DFT results

r2SCAN meta-GGA run on Pb3SnSe4 [I-42m], on the lattice of Cd3SnSe4 finished: average nearest-neighbour interatomic distance = 2.654 angstrom, mean bond length between the Pb site and its 4 nearest neighbours = 2.773 angstrom
HSE06 hybrid DFT run on orthorhombic SrSnO3 [Pnma], +1.8% shear strain between [001] and [010] finished: average nearest-neighbour interatomic distance = 2.146 angstrom, shortest Sn–X distance (X in the first shell) = 2.053 angstrom, longest Sn–neighbour distance in the first coordination sphere = 2.062 angstrom
DFT (PBEsol) run on cubic RbNaMnH₆ [F-43m, no. 216], in the KNaMnH₆ lattice finished: average nearest-neighbour interatomic distance = 1.883 angstrom, mean bond length between the Rb site and its 12 nearest neighbours = 2.744 angstrom
DFT (PBEsol) run on trigonal Ag₂ClI [P3m1, no. 156], ε = +1.5% along [11-20], all other strain components zero finished: average nearest-neighbour interatomic distance = 2.630 angstrom, shortest Ag–X distance (X in the first shell) = 2.563 angstrom, longest Ag–neighbour distance in the first coordination sphere = 2.788 angstrom
r2SCAN meta-GGA run on PtCoO₂ delafossite, +1.12% [1-100]/[0001] shear strain finished: average nearest-neighbour interatomic distance = 1.920 angstrom, shortest O–X distance (X in the first shell) = 1.893 angstrom, longest O–neighbour distance in the first coordination sphere = 2.000 angstrom
r2SCAN meta-GGA run on Cu6InSn [P-6m2], +1.5% biaxial strain in the (0001) plane, other dimensions held finished: average nearest-neighbour interatomic distance = 2.624 angstrom, shortest Cu–X distance (X in the first shell) = 2.581 angstrom, longest Cu–neighbour distance in the first coordination sphere = 2.999 angstrom
r2SCAN+rVV10 run on trigonal Ge₃Cl₄Br₂ [P-3m1, no. 164], in the Sn₃Cl₄Br₂ lattice finished: average nearest-neighbour interatomic distance = 2.810 angstrom, mean bond length between the Ge site and its 6 nearest neighbours = 2.824 angstrom
r2SCAN meta-GGA run on tetragonal Nb₂Au [I4/mcm, no. 140] finished: average nearest-neighbour interatomic distance = 2.649 angstrom, lattice parameter along the a axis = 6.493 angstrom, mean bond length between the Au site and its 10 nearest neighbours = 2.771 angstrom
r2SCAN meta-GGA run on orthorhombic VNiPd [Pmmn, no. 59], in the NbNiPd lattice finished: average nearest-neighbour interatomic distance = 2.604 angstrom, mean bond length between the V site and its 12 nearest neighbours = 2.724 angstrom
r2SCAN meta-GGA run on Ti5Cr [Cmmm], +1.5% shear strain between [001] and [010] finished: average nearest-neighbour interatomic distance = 2.607 angstrom, shortest Ti–X distance (X in the first shell) = 2.434 angstrom, longest Ti–neighbour distance in the first coordination sphere = 3.388 angstrom
HSE06 hybrid DFT run on trigonal In₂Al₄As₅Sb [P3m1, no. 156], +1% biaxial strain in (0001), no Poisson relaxation finished: average nearest-neighbour interatomic distance = 2.523 angstrom, shortest As–X distance (X in the first shell) = 2.467 angstrom, longest As–neighbour distance in the first coordination sphere = 2.657 angstrom
DFT (PBEsol) run on PtCo4Pd [P3m1], on the lattice of FeCo4Pd finished: average nearest-neighbour interatomic distance = 2.418 angstrom, mean bond length between the Pt site and its 12 nearest neighbours = 2.616 angstrom
DFT (PBEsol) run on γ-Mg₂GeO₄, in the Mg₂SiO₄ lattice finished: average nearest-neighbour interatomic distance = 1.833 angstrom, mean bond length between the Ge site and its 4 nearest neighbours = 1.761 angstrom
DFT (PBEsol) run on orthorhombic Ta₂CoAg [Pmm2, no. 25], in the Mo₂CoAg lattice finished: average nearest-neighbour interatomic distance = 2.662 angstrom, mean bond length between the Ta site and its 12 nearest neighbours = 2.721 angstrom
DFT (PBEsol) run on EuZnIn [Imm2], +1.6% biaxial strain in the (001) plane, other dimensions held finished: average nearest-neighbour interatomic distance = 2.929 angstrom, shortest In–X distance (X in the first shell) = 2.759 angstrom, longest In–neighbour distance in the first coordination sphere = 3.448 angstrom
DFT (PBEsol) run on tetragonal Fr₂NaLiSe₂ [P-4m2, no. 115], in the Fr₂NaLiTe₂ lattice finished: average nearest-neighbour interatomic distance = 3.201 angstrom, mean bond length between the Se site and its 4 nearest neighbours = 2.939 angstrom
r2SCAN meta-GGA run on orthorhombic TaGe₂ [Pnma, no. 62], ε = +1.5% along [100], all other strain components zero finished: average nearest-neighbour interatomic distance = 2.644 angstrom, shortest Ta–X distance (X in the first shell) = 2.662 angstrom, longest Ta–neighbour distance in the first coordination sphere = 2.915 angstrom
DFT (PBEsol) run on orthorhombic Au₂GaBSe₄ [Ama2, no. 40], in the Ag₂GaBSe₄ lattice finished: average nearest-neighbour interatomic distance = 2.240 angstrom, mean bond length between the Au site and its 4 nearest neighbours = 2.576 angstrom
r2SCAN meta-GGA run on LiAgAl2Sn2Se8 [Imm2], +1.5% uniaxial strain along [001], other dimensions held finished: average nearest-neighbour interatomic distance = 2.596 angstrom, shortest Ag–X distance (X in the first shell) = 2.568 angstrom, longest Ag–neighbour distance in the first coordination sphere = 2.627 angstrom
r2SCAN meta-GGA run on monoclinic Ge₂C₃ [C2/m, no. 12], in the Si₂C₃ lattice finished: average nearest-neighbour interatomic distance = 1.728 angstrom, first-shell ⟨d⟩ at the Ge site = 1.917 angstrom
r2SCAN meta-GGA run on CuAl2O4 [Fd-3m], -1% uniaxial strain along [001] finished: average nearest-neighbour interatomic distance = 1.914 angstrom
r2SCAN meta-GGA run on Nb5Te4 [I4/m], +1% biaxial strain in the (001) plane, other dimensions held finished: average nearest-neighbour interatomic distance = 2.827 angstrom, shortest Nb–X distance (X in the first shell) = 2.811 angstrom, longest Nb–neighbour distance in the first coordination sphere = 3.037 angstrom
DFT (PBEsol) run on cubic NbC [Fm-3m, no. 225], in the HfC lattice finished: average nearest-neighbour interatomic distance = 2.305 angstrom, mean bond length between the Nb site and its 6 nearest neighbours = 2.305 angstrom
DFT (PBEsol) run on rock salt RbF, ε = +2% along [001], all other strain components zero finished: average nearest-neighbour interatomic distance = 2.805 angstrom, shortest Rb–X distance (X in the first shell) = 2.805 angstrom, longest Rb–neighbour distance in the first coordination sphere = 2.861 angstrom